At the DFT-PBEsol level, the Mo$_5$W(100) surface (space group P2/m, no. 10) (film 10.9 angstroms in thickness) shows a vacuum work function of 4.1 eV.